Simulation summary

Crystal	Symmetry	Case	Functional	Calculated E$_g$ [eV]
Y$_3$N$_2$(11$\bar{2}$0) surface	R$\bar{3}$m, rhombohedral	film thickness 6.9 Å	DFT (r2SCAN)	0.00
Al$_4$PAs$_3$	P3m1, trigonal	-	HISS	2.65
SrSiO3	Pna21	(010) surface, 11.3 Å film	hybrid DFT (HSE06)	5.31
IrRhAl$_4$(010) surface	C2/m, monoclinic	film thickness 5.4 Å	PBEsol+DMFT	0.00
NaCaP	F$\bar{4}$3m, cubic	-	optB88-vdW	1.95
PtCaH4	-	(001) slab, film thickness ~10 Å, plane indexed on the ordered lattice, Br replacing the outermost H atoms	HSE12	0.00
Ca$_2$Cu$_3$Ga(10$\bar{1}$0) surface	P6$_3$/mmc, hexagonal	film thickness 9.2 Å	DFT-PBEsol	0.00
MgYPd	P-62m	(10-10) surface, 12.8 Å film	GAM	0.00
BaZn2Al5	Immm	(100) surface, 8.5 Å film	DFT (r2SCAN)	0.00
V$_2$Pd$_5$	C2/c, monoclinic	-	DFT-PBEsol	0.00
Cd$_4$HgS$_2$Se$_3$	Cm, monoclinic	-	hybrid DFT (HSE06)	1.33
AuBiTe(001) surface	P2$_1$3, cubic	film thickness 10.3 Å	HSE12s	0.30
Mg$_8$La(110) surface	I4/mmm, tetragonal	film thickness 6.8 Å	DFT (r2SCAN)	0.00
Sr$_4$Sb$_2$O	I4mm, tetragonal	-	hybrid DFT (HSE06)	1.59
Y$_2$RuFe$_3$(10$\bar{1}$0) surface	P6$_3$/mmc, hexagonal	film thickness 4.4 Å	hybrid DFT (HSE06)	0.00
YNiAl3	Pnma	(001) surface, 15.8 Å film	hybrid DFT (HSE06)	0.00